Task: estimate the GGA-PBEsol result for neutral antisite Ca on the Ir sublattice in Ca₂TiIr₃ in P6₃/mmc (36-atom cell).
Answer: density of states N(E) averaged over approximately EF ± 0.4 eV 0.644 states/eV per atom

Q: What does r²SCAN give for Cd₃Y₃PtCu₂ in P6̄2m?
A: The density of states N(E) averaged over approximately EF ± 0.4 eV is 0.756 states/eV per atom.

Q: What does GGA-PBEsol give for Mg₁₃Ag₂ in P1̄?
A: The density of states N(E) averaged over approximately EF ± 0.4 eV is 0.360 states/eV per atom.

Q: What does HSE give for neutral antisite Zr on the Ti sublattice (site 3 of 3) in Zr₂Ti₃NbN₆ in Pm (24-atom cell)?
A: The density of states N(E) averaged over approximately EF ± 0.4 eV is 0.309 states/eV per atom.

Task: estimate the GGA-PBEsol result for an O atom occupying a N lattice site in Ba₂IrGaN in P4/mmm (12.5% O).
Answer: density of states N(E) averaged over approximately EF ± 0.4 eV 0.579 states/eV per atom

Task: estimate the r²SCAN result for Pd substituting for Cu (site 2 of 2) in Cu3Al in I4/mmm (6.67% Pd).
Answer: density of states N(E) averaged over approximately EF ± 0.4 eV 0.294 states/eV per atom

Task: estimate the r²SCAN result for a Te atom occupying a Sb lattice site in Ga₃NPSb in C2 (1 in 5).
Answer: density of states N(E) averaged over approximately EF ± 0.4 eV 0.132 states/eV per atom

Task: estimate the r²SCAN result for an Ag atom occupying a Mg lattice site in CaMg₂Ir in Cmcm (1 in 16).
Answer: density of states N(E) averaged over approximately EF ± 0.4 eV 0.400 states/eV per atom